Simulation summary

r2SCAN run on Sm5Pt2In in I4/mcm finished: E_f = -0.9 eV/atom
r2SCAN run on Mn7Si12 in I4_122 finished: E_f = -0.2 eV/atom
r2SCAN run on gamma-CuI in F-43m finished: E_f = -0.2 eV/atom [lab value: formation enthalpy = -67.8 kJ/mol (marshite, 298 K)]
r2SCAN run on Li5Ag4CuSc6In4O20 in C2/m finished: E_f = -2.3 eV/atom
r2SCAN run on HfZrWC3 in P6_3mc finished: E_f = -0.7 eV/atom
r2SCAN run on Ni4Pt7 in P-1 finished: E_f = -0.1 eV/atom
r2SCAN run on TiIrSi in F-43m finished: E_f = -0.9 eV/atom
r²SCAN+rVV10 run on Pb17BiTi6O36 in Cm finished: E_f = -1.8 eV/atom